formula	case	functional	remark	⟨ε_∞⟩
La,F-codoped monoclinic ZrO2 (P21/c) with La on 6.25% of cation sites and F on 3.12% of anion sites	fully relaxed, single Zr30La2O62F2 SQS	DFT (PBEsol)	not checked against measurements	5.20
P21/c ZrO2 co-doped with 6.25% Gd and 3.12% Si on the cation sublattice, charge-compensated by vacancies on 1.56% of O sites	fully relaxed, single Zr29Gd2SiO63 SQS	DFT (r2SCAN)	not checked against measurements	4.70
layer-doped Pca21 ZrO2 (La cation fraction 6.25%, adjacent cation planes parallel to the ab plane filled in succession, charge compensated by vacancies on 1.56% of the O sublattice)	Zr30La2O63 cell at its equilibrium lattice parameters	DFT (r2SCAN)	not checked against measurements	4.99
polar orthorhombic (Pca21) Hf0.5Zr0.5O2 with Cd on 3.12% of the cation sites and compensating vacancies on 1.56% of the O sites	stress-free, one quasi-random Zr16Hf15CdO63 cell	hybrid DFT (HSE06)	not checked against measurements	4.53